Calculations on a Ga atom (with a share of the trapped electrons; neighbours O at 1.87, 1.90 and 1.92 Å; nearest metal Zn at 2.51 Å; 1.81 Å from the defect) at an O vacancy (charge 0; the missing O was bonded to 1 In, 1 Ga and 1 Zn; nearest metals Zn at 1.6 Å, Ga at 1.8 Å, In at 2.5 Å, Zn at 2.6 Å and In at 3.1 Å) in low-density non-crystalline InGaZnO₄ (mass density 5.24 g/cm³) with r²SCAN (remark: a learned potential made the glass) yield a s-electron gain inside the atomic sphere vs. the same atom with no defect of 0.09.